DFT results

AgCdAlTe3 (C222_1) was studied in r2SCAN meta-GGA, where its elastic shear modulus equals 16 GPa and its elastic modulus equals 43 GPa.
GaAlN2 (Pmc21) (gap: HSE06, wavelength: 589, thickness: 500) was studied in an independent-particle absorption spectrum (r2SCAN, shifted to HSE06's gap), where its theoretical energy of the absorption threshold above the fundamental gap equals 0.02 eV, its real part of the complex refractive index at 589 nm equals 2.15 and its refractive-index anisotropy at 589 nm equals 0.034.
Within HSE06 hybrid DFT, Y4CoAl3W4O24 (P1) is found to have a theoretical smallest direct band-gap energy Eg,dir of 3.85 eV and a theoretical SOC-corrected band gap of 3.76 eV.
MgV2O5 (Cmcm) (temperature: 300) was studied in r2SCAN+U, where its relative weight of four-phonon processes in the scattering of heat-conducting phonons at 300 K (r2SCAN+U Boltzmann transport) equals 18.6 % and its mean free path at which the normalized cumulative κph reaches 0.5 at 300 K in r²SCAN+U BTE calculations equals 36.3 nm.
KLa2Mn2O7 (I4/mmm) was studied in r2SCAN meta-GGA, where its bulk modulus K equals 164 GPa.
PdAlSi (F-43m) was studied in r2SCAN, for the best-conducting or the mean polarisation (remark: above a zero of ε1 at 2.13 eV that is too damped to count), where its lowest plasmon resonance energy (max-conductivity or avg. polarization) equals 17.10 eV.
Within r2SCAN meta-GGA, Hf3ZrN4 (Pm-3m) is found to have a cell volume per atom of 11.7 Å³ per atom.
Within HSE06+D3, Cu2ZnTiTe4 (P-42m) is found to have a theoretical electronic band gap of 1.20 eV.
Within Boltzmann equation in the hybrid HSE06, ordered BeTe0.5Se0.5 (I-42d) (temperature: 300) is found to have an average lattice thermal conductivity at 300 K from the Boltzmann transport equation (HSE06) of 46.54 W/mK, a lowest directional lattice thermal conductivity at 300 K from the Boltzmann transport equation with HSE06 of 46.04 W/mK, a κL,max/κL,min at 300 K (HSE06, BTE) of 1.03, a mean relative phonon linewidth at 300 K (BTE, HSE06) of 0.20 % and a relative coherence contribution to the lattice thermal conductivity at 300 K (BTE, HSE06) of 0.00 %.
Within r2SCAN meta-GGA, Ca3ZnO (Pm-3m) is found to have a magnetic moment per atom of 0.00 Bohr magnetons per atom.
The (11-21) facet of LiHg2 (P6_222) was studied in r2SCAN meta-GGA, where its work function φ equals 3.90 eV.
Within linear response in r2SCAN, Li5B6C6 (P-31m) (spin-orbit: if heavy) is found to have a λep of 0.78.